Calculated properties

1. TbAs(100) (Fm-3m) grown on Bi2O2Te(112) (I4/mmm): r2SCAN+rVV10 (remark: this method failed a lab check: work of separation) work of interfacial separation 0.68 J/m^2
2. Os(0001) on Na2O(111) (antifluorite structure): r2SCAN+rVV10 (remark: this method failed a lab check: a work of adhesion's change between two substrates) work of separation (WoS) 0.70 J/m^2, work of adhesion Wad (at most 2γ_metal) 0.70 J/m^2, equilibrium wetting angle θeq 144 degrees
3. Cmcm V2B3(010) on P63/mmc Lu(0001): r2SCAN+rVV10 work of interfacial separation 3.73 J/m^2, minimum distance across the interface d_min 2.70 Å, ΔΦ (V2B3 relative to Lu) 0.58 eV
4. InGaP2(112) (P-4m2) [zincblende (110)] grown on AgInS2(110) (I-42d), fit 2: r2SCAN+rVV10 work of separation (WoS) 1.44 J/m^2, closest atomic contact across the interface 2.32 Å, potential energy step across the interfacial dipole layer -0.27 eV
5. TiSi(110) (Pnma) grown on Ag2BaSnSe4(001) (I222): r2SCAN+rVV10 (remark: this method failed a lab check: work of separation) work of interfacial separation 1.28 J/m^2
6. AuSn4(001) (Ccce) grown on Sb2Te(0001) (P-3m1): r2SCAN+rVV10 work of interfacial separation 0.51 J/m^2, minimum distance across the interface d_min 2.97 Å, ΔΦ (AuSn4 relative to Sb2Te) -0.03 eV
7. NiAl(110) on TaN-ended Ta2N(−12−11) (ε-Fe2N structure): r2SCAN+rVV10 work of separation (WoS) 3.48 J/m^2, work of adhesion Wad (at most 2γ_metal) 3.48 J/m^2, interfacial distance 2.12 Å
8. V2B3(111) (Cmcm) grown on Bi4Se3(0001) (R-3m): r2SCAN+rVV10 work of interfacial separation 1.05 J/m^2, minimum distance across the interface d_min 2.41 Å, ΔΦ (V2B3 relative to Bi4Se3) 0.41 eV